First-principles data

* amorphous HfO2 with 6.7 OH per nm², carrying the product of O-H* + MoOF4 → O-MoOF3* + HF, reaction MoOF3* + H2 → MoHOF2* + HF, 1.19 nm² cell, gas at 10 Pa: transition-state theory on rev-vdW-DF2//r2SCAN+rVV10 (remark: not checked against measurements; an unconfirmed saddle; one patch of a glass that a learned potential made; the precursor's own reaction is doubtful; with estimated vibrations) base-10 logarithm of the per-site net rate in s⁻¹ at 150 °C, assuming no competing reactions -11.2, base-10 logarithm of the per-site net rate in s⁻¹ at 250 °C, assuming no competing reactions -8.0, base-10 logarithm of the per-site net rate in s⁻¹ at 350 °C, assuming no competing reactions -5.9, base-10 logarithm of the per-site net rate in s⁻¹ at 450 °C, assuming no competing reactions -4.5
* amorphous SiO2 with 4.1 OH per nm², reaction CoCp(CO)2 → Co(C5H5)(CO)* + CO (CoCp(CO)2 = dicarbonyl(cyclopentadienyl)cobalt) at a full inhibitor layer of (dimethylamino)trimethylsilane (bound by SiMe3(NMe2) + H* → SiC3H9* + C2H7N; 2.8 per nm²), less one molecule per cell,, 1.45 nm² cell, gas at 10 Pa: transition-state theory on r2SCAN+rVV10 (remark: not checked against measurements; no saddle was found; one patch of a glass that a learned potential made; the products lie above the transition state; the slab has a lower form; with estimated vibrations) base-10 logarithm of the per-site net rate in s⁻¹ at 150 °C, assuming no competing reactions -18.5, base-10 logarithm of the per-site net rate in s⁻¹ at 250 °C, assuming no competing reactions -14.9, base-10 logarithm of the per-site net rate in s⁻¹ at 350 °C, assuming no competing reactions -12.5
* pristine (100) surface of TiN, reaction Hf(MeCp)2Me2 → C14H19Hf* + H* (by C-H scission, on the surface's metal atoms; Hf(MeCp)2Me2 = dimethylbis(methylcyclopentadienyl)hafnium), 1.78 nm² supercell, gas pressure 10 Pa: transition-state theory on r2SCAN+rVV10 (remark: this method missed its lab check on sticking probabilities; assumes that the H is carried off; other bonds change too) base-10 logarithm of the per-site net rate in s⁻¹ at 150 °C, assuming no competing reactions -3.6, base-10 logarithm of the per-site net rate in s⁻¹ at 250 °C, assuming no competing reactions -3.3, base-10 logarithm of the per-site net rate in s⁻¹ at 350 °C, assuming no competing reactions -3.0, base-10 logarithm of the per-site net rate in s⁻¹ at 450 °C, assuming no competing reactions -2.8
* bare Cu(100), reaction Ru(tmm)(CO)3 → Ru(tmm)(CO)2* + CO* (Ru(tmm)(CO)3 = tricarbonyl(trimethylenemethane)ruthenium), 1.01 nm² cell, gas at 10 Pa: transition-state theory on rev-vdW-DF2//r2SCAN+rVV10 (remark: this method missed its lab check on sticking probabilities; a higher saddle may lie on the way; the adsorbed molecule has a nearly broken bond; the product can fall back, so it assumes a further step that takes 1 s) base-10 logarithm of the per-site net rate in s⁻¹ at 150 °C, assuming no competing reactions 1.6, base-10 logarithm of the per-site net rate in s⁻¹ at 250 °C, assuming no competing reactions 1.0, base-10 logarithm of the per-site net rate in s⁻¹ at 350 °C, assuming no competing reactions -1.1, base-10 logarithm of the per-site net rate in s⁻¹ at 450 °C, assuming no competing reactions -2.7
* amorphous Si3N4 with 4.3 NH2 and 4.3 NH per nm², carrying the product of RuCpEt(CO)2 → RuC9H10O2* (with new covalent bonds), reaction Ru(C5H5)Et(CO)2* + H2 → RuHEt(CO)2* + CpH, 1.16 nm² supercell, gas pressure 10 Pa: transition-state theory on HSE06-D3(BJ)//r2SCAN+rVV10 (remark: not checked against measurements; its edge-sharing tetrahedra may be unusually reactive; one patch of a glass that a learned potential made; the reference surface relaxed to a lower form; the slab has a lower form) base-10 logarithm of the per-site net rate in s⁻¹ at 150 °C, assuming no competing reactions -17.1, base-10 logarithm of the per-site net rate in s⁻¹ at 250 °C, assuming no competing reactions -13.2, base-10 logarithm of the per-site net rate in s⁻¹ at 350 °C, assuming no competing reactions -10.6, base-10 logarithm of the per-site net rate in s⁻¹ at 450 °C, assuming no competing reactions -8.7
* bare tungsten(110), reaction HfCp(OMe)3 → Hf(C5H5)(OMe)2* + OMe* (HfCp(OMe)3 = (cyclopentadienyl)trimethoxohafnium) at a full inhibitor layer of aniline (bound by aniline → C6H6N* + ½ H2; 2.7 per nm²), 1.48 nm² supercell, gas pressure 10 Pa: transition-state theory on optB88-vdW//r2SCAN+rVV10 (remark: not checked against measurements; from a constrained structure, not a true saddle; the final products' energy is unknown; with estimated vibrations) base-10 logarithm of the per-site net rate in s⁻¹ at 150 °C, assuming no competing reactions -31.5, base-10 logarithm of the per-site net rate in s⁻¹ at 250 °C, assuming no competing reactions -26.7, base-10 logarithm of the per-site net rate in s⁻¹ at 350 °C, assuming no competing reactions -23.4
* bare ruthenium(0001), reaction Ru(EtCp)2 → C14H17Ru* + H* (by C-H scission; Ru(EtCp)2 = bis(ethylcyclopentadienyl)ruthenium) at a full inhibitor layer of butylsilane (bound by SiH3(nBu) → SiC4H10* + H2; 6.3 per nm²), 1.57 nm² supercell, gas pressure 10 Pa: transition-state theory on r2SCAN+rVV10 (remark: not checked against measurements; a surface atom is drawn up, over an unknown barrier; from a constrained structure, not a true saddle; the final products' energy is unknown; the reference layer relaxed to a lower form; with estimated vibrations) base-10 logarithm of the per-site net rate in s⁻¹ at 150 °C, assuming no competing reactions -71.0, base-10 logarithm of the per-site net rate in s⁻¹ at 250 °C, assuming no competing reactions -57.8, base-10 logarithm of the per-site net rate in s⁻¹ at 350 °C, assuming no competing reactions -48.7